{"compound": "the gas-phase reaction InCl2(NEtMe) → InCl(NEtMe) + Cl", "method": "PBE0-D3(BJ)", "remark": "not checked against measurements", "BDE at 298 K [kJ/mol]": 356.3, "reaction entropy ΔSr (298 K, 1 bar) [J/(mol K)]": 157}
{"compound": "gas-phase reaction WEtF5 → WF5 + Et", "method": "r2SCAN-D4//PBE0-D3(BJ)", "BDE at 298 K [kJ/mol]": 203.0}
{"compound": "gas-phase reaction SnCl3(StBu) → SnCl3 + StBu", "method": "PBE0-D3(BJ)", "remark": "not checked against measurements", "BDE at 298 K [kJ/mol]": 269.7, "reaction entropy ΔSr (298 K, 1 bar) [J/(mol K)]": 182}
{"compound": "the gas-phase reaction GeF4(NH2Me) → GeF4 + MeNH2", "method": "r2SCAN-D4//PBE0-D3(BJ)", "remark": "not checked against measurements", "BDE at 298 K [kJ/mol]": 93.1}
{"compound": "the gas-phase reaction SrBr2 → SrBr + Br", "method": "PBE0-D3(BJ)", "remark": "not checked against measurements", "BDE at 298 K [kJ/mol]": 410.5, "reaction entropy ΔSr (298 K, 1 bar) [J/(mol K)]": 111}
{"compound": "gas-phase reaction TaCl(OH)4 → TaCl(OH)3 + OH", "method": "ωB97M-V//PBE0-D3(BJ)", "remark": "not checked against measurements", "BDE at 298 K [kJ/mol]": 461.5, "reaction Gibbs free energy at 298 K and 1 bar [kJ/mol]": 406, "reaction Gibbs free energy at 500 K and 1 bar [kJ/mol]": 369, "reaction Gibbs free energy at 700 K and 1 bar [kJ/mol]": 332}
{"compound": "gas-phase reaction SiF3(StBu) → SiF3 + StBu", "method": "ωB97M(2)//PBE0-D3(BJ)", "remark": "not checked against measurements", "BDE at 298 K [kJ/mol]": 395.7}
{"compound": "gas-phase reaction NbCl3 → NbCl2 + Cl", "method": "CCSD(T)//PBE0-D3(BJ)", "remark": "not checked against measurements", "BDE at 298 K [kJ/mol]": 408.9}